Calculated properties

C15H11NO3 (P-1, triclinic) / r²SCAN+rVV10 / calculated band gap 2.93 eV
Ga2SeO6 (P4_2/mnm, tetragonal) / r2SCAN / calculated band gap 1.08 eV
K3Ce2HfS6 (C2/m, monoclinic) / HSE06 / calculated band gap 0.00 eV
C12H12FeN10O2 (P2_1/c, monoclinic) / HSE06 / calculated band gap 2.94 eV
Na5TeO6 (C2/m, monoclinic) / HSE06 / calculated band gap 0.49 eV
Cs5AgAs2 (R-3m, rhombohedral) / HSE06 / calculated band gap 1.51 eV
SmYb4O(BO3)3 (Cm, monoclinic) / HSE06 (remark: 4f levels left out) / calculated band gap 1.57 eV
AcNpO5 (Immm) / HSE06 / calculated band gap 3.03 eV